- SiH2(NEt2)2 adsorbed on α-cristobalite SiO2(101) with 4.9 Si-CH3 per nm², coverage 0.61 per nm², intact: rev-vdW-DF2//r2SCAN+rVV10 (remark: not checked against measurements) adsorption energy (negative if bound) -0.51 eV